DFT results

1. La2CoAuC (P4/mmm): r²SCAN electronic density of states at the Fermi level N(E_F) 0.46 per eV per atom
2. Tl3Co2Br8 (P-1): r2SCAN+U+rVV10 electronic density of states at the Fermi level N(E_F) 0.39 per eV per atom
3. Sn5Po6 (C2/m): r2SCAN+rVV10 electronic density of states at the Fermi level N(E_F) 0.60 per eV per atom
4. Ba2SrAl2Sn2 (Immm): r²SCAN electronic density of states at the Fermi level N(E_F) 0.31 per eV per atom
5. Mg14NbSb (P-6m2): r²SCAN electronic density of states at the Fermi level N(E_F) 0.50 per eV per atom
6. TiVS4 (C2/m): r2SCAN+rVV10 electronic density of states at the Fermi level N(E_F) 0.30 per eV per atom
7. Sc5RuAl4 (P4/mmm): r²SCAN electronic density of states at the Fermi level N(E_F) 0.38 per eV per atom
8. Cu3GeO4 (I-42m): r2SCAN+U electronic density of states at the Fermi level N(E_F) 0.18 per eV per atom